We ran SevenNet-0 (machine-learned potential) on rhombohedral TiNb₂Ru₄Al (R3̄m) (+2% (0001) biaxial strain, out-of-plane dimension fixed) and found that its energy relative to the unstrained structure is 16.04 meV atom⁻¹ and its direction-averaged in-plane stress σ_ip (positive for tension) is 8.038 GPa.
When tetragonal Pd₅Cu₃ (P4/mmm) (applied [100]–[001] shear of +1.5%) is calculated with MEAM (force field), the energy relative to the unstrained structure is 0.745 meV atom⁻¹ and the shear stress is 1.205 GPa.
When monoclinic YWAs₃ (P2₁/m) ((001)-plane biaxial strain: -1.5%) is calculated with MACE-MPA-0 (machine-learned potential), the energy relative to the unstrained structure is 1.112 meV atom⁻¹ and the direction-averaged in-plane stress σ_ip (positive for tension) is -0.382 GPa.
When tetragonal Zr₃GeO₈ (I4̄2m) (applied [001]–[110] shear of +1.2%) is calculated with DFT-r2SCAN, the energy relative to the unstrained structure is 0.152 meV atom⁻¹ and the shear stress is 0.362 GPa.
We ran PET-MAD-S 1.6 (machine-learned potential) on monoclinic Ag₂ZnSiSe₂Te₂ (C2) (uniaxial ε_[100] = +2%, ε_⊥ = 0) and found that its energy relative to the unstrained structure is 2.396 meV atom⁻¹ and its stress along the uniaxial loading direction (positive for tension) is 1.417 GPa.
When cubic ordered Ta₂.₇₅Nb₀.₂₅Cr (Pm3̄m) (-1% strain applied along the [111] axis) is calculated with PET-OMat-S (machine-learned potential), the energy relative to the unstrained structure is 0.341 meV atom⁻¹ and the stress along the uniaxial loading direction (positive for tension) is -0.703 GPa.
We ran DFT-PBEsol on La2Y3LuO9 (P3m1) (-2.4% uniaxial strain along [0001]) and found that its energy relative to the unstrained structure is 2.933 meV atom⁻¹ and its stress along the uniaxial loading direction (positive for tension) is -2.607 GPa.
When V5Si (Cmmm) (+2% biaxial strain in the (001) plane) is calculated with PET-MAD-S 1.6 (machine-learned potential), the energy relative to the unstrained structure is 9.099 meV atom⁻¹ and the direction-averaged in-plane stress σ_ip (positive for tension) is 5.096 GPa.
We ran SCAN on antifluorite dimagnesium germanide (+2% (111) biaxial strain, out-of-plane dimension fixed) and found that its energy relative to the unstrained structure is 6.686 meV atom⁻¹ and its direction-averaged in-plane stress σ_ip (positive for tension) is 2.574 GPa.
When Fe2Pd3Pt2Ni (Amm2) (-4.5% uniaxial strain along [010]) is calculated with DFT-r2SCAN (remark: doubtful), the energy relative to the unstrained structure is 27.26 meV atom⁻¹.
When orthorhombic Ti₂Pt₃ (Cmcm) (+1.6% strain applied along the [001] axis) is calculated with PET-MAD-S 1.6 (machine-learned potential), the energy relative to the unstrained structure is 2.796 meV atom⁻¹ and the stress along the uniaxial loading direction (positive for tension) is 3.594 GPa.
We ran PET-OMat-S+D3(BJ) (machine-learned potential) on SnGe2SSe5 (Cm) (+1.6% biaxial strain in the (001) plane) and found that its energy relative to the unstrained structure is 4.479 meV atom⁻¹ and its direction-averaged in-plane stress σ_ip (positive for tension) is 1.856 GPa.
We ran PET-OMAD-S (machine-learned potential) on cubic La₃Pt₃Bi₄ (I4̄3d) (+2% (001) biaxial strain, out-of-plane dimension fixed) and found that its energy relative to the unstrained structure is 10.04 meV atom⁻¹ and its direction-averaged in-plane stress σ_ip (positive for tension) is 2.979 GPa.
We ran PET-OMat-S (machine-learned potential) on monoclinic BaGe₃Te₄ (Pm) (+1.5% (100) biaxial strain, out-of-plane dimension fixed) and found that its energy relative to the unstrained structure is 2.935 meV atom⁻¹ and its direction-averaged in-plane stress σ_ip (positive for tension) is 0.935 GPa.
When Co8Fe4AlSi3 (Pm-3m) (-3% biaxial strain in the (001) plane) is calculated with PET-OMat-S (machine-learned potential), the energy relative to the unstrained structure is 9.807 meV atom⁻¹ and the direction-averaged in-plane stress σ_ip (positive for tension) is -4.225 GPa.
When ZnAuSb (P63mc) (-3% biaxial strain in the (0001) plane) is calculated with DFT-PBEsol (remark: doubtful), the energy relative to the unstrained structure is 8.579 meV atom⁻¹.
When tetragonal niobium monoarsenide (I4₁md) (applied [100]–[001] shear of +2.25%) is calculated with MACE-MPA-0 (machine-learned potential), the energy relative to the unstrained structure is 2.575 meV atom⁻¹ and the shear stress is 2.098 GPa.
We ran DFT-PBEsol on rhombohedral NaIn₄I₅ (R3̄m) ((0001)-plane biaxial strain: +2.4%) and found that its energy relative to the unstrained structure is 1.933 meV atom⁻¹ and its direction-averaged in-plane stress σ_ip (positive for tension) is 0.334 GPa.
When monoclinic TiWNiAl₅ (P2) (-1.5% strain applied along the [010] axis) is calculated with PET-OMat-S (machine-learned potential), the energy relative to the unstrained structure is 2.801 meV atom⁻¹ and the stress along the uniaxial loading direction (positive for tension) is -4.219 GPa.
We ran DFT-r2SCAN on monoclinic Cs₃RhF₆ (C2/m) (+1% strain applied along the [010] axis) and found that its energy relative to the unstrained structure is 0.058 meV atom⁻¹ and its stress along the uniaxial loading direction (positive for tension) is 0.218 GPa.
When tetragonal CoNiIn₁₂ (I4/mmm) ((110)-plane biaxial strain: +1.5%) is calculated with DFT-PBEsol (remark: doubtful), the energy relative to the unstrained structure is 2.474 meV atom⁻¹.
When MoCr3Al2C2 (P3m1) (+1% biaxial strain in the (10-10) plane) is calculated with PET-OMat-S (machine-learned potential), the energy relative to the unstrained structure is 2.566 meV atom⁻¹ and the direction-averaged in-plane stress σ_ip (positive for tension) is 3.486 GPa.
When rock-salt burnt lime (+2.4% strain applied along the [110] axis) is calculated with DFT-r2SCAN, the energy relative to the unstrained structure is 4.696 meV atom⁻¹ and the stress along the uniaxial loading direction (positive for tension) is 4.503 GPa.
When monoclinic ordered GaSb₀.₂₅As₀.₇₅ (Cm) (+1.5% strain applied along the [001] axis) is calculated with DFT-PBEsol, the energy relative to the unstrained structure is 1.713 meV atom⁻¹ and the stress along the uniaxial loading direction (positive for tension) is 1.522 GPa.
When orthorhombic Pd₄Ag₅ (Immm) ((100)-plane biaxial strain: -1.5%) is calculated with DFT-r2SCAN (remark: doubtful), the energy relative to the unstrained structure is 4.763 meV atom⁻¹.
When delafossite AgInO2 (R-3m) (-3% biaxial strain in the (11-20) plane) is calculated with PET-OMAD-S+D3(BJ) (machine-learned potential), the energy relative to the unstrained structure is 21.92 meV atom⁻¹ and the direction-averaged in-plane stress σ_ip (positive for tension) is -8.279 GPa.
We ran DFT-r2SCAN on tetragonal CeLaCd₃Pb₃ (P4̄m2) ((100)-plane biaxial strain: +2.4%) and found that its energy relative to the unstrained structure is 7.259 meV atom⁻¹ and its direction-averaged in-plane stress σ_ip (positive for tension) is 1.726 GPa.
When α-quartz silicon(IV) oxide (applied [0001]–[112̄0] shear of +4.5%) is calculated with non-SCC DFTB (tight binding), the energy relative to the unstrained structure is 3.584 meV atom⁻¹ and the shear stress is 2.010 GPa.
We ran PET-OMAD-S (machine-learned potential) on tetragonal scheelite BiVO4 (I41/a) (-2% uniaxial strain along [001]) and found that its energy relative to the unstrained structure is 2.009 meV atom⁻¹ and its stress along the uniaxial loading direction (positive for tension) is -2.545 GPa.
We ran PET-MAD-S 1.6+D3(BJ) (machine-learned potential) on tetragonal ZrSnS₄ (P4̄m2) (-1% strain applied along the [001] axis) and found that its energy relative to the unstrained structure is 0.386 meV atom⁻¹ and its stress along the uniaxial loading direction (positive for tension) is -0.516 GPa.
We ran DFT-r2SCAN on monoclinic BaAgN (C2/c) (+2.4% strain applied along the [010] axis) and found that its energy relative to the unstrained structure is 2.234 meV atom⁻¹ and its stress along the uniaxial loading direction (positive for tension) is 1.399 GPa.
When GeF4 (C2/c) (+2% biaxial strain in the (010) plane) is calculated with r2SCAN+D3(BJ), the energy relative to the unstrained structure is 0.822 meV atom⁻¹ and the direction-averaged in-plane stress σ_ip (positive for tension) is 0.443 GPa.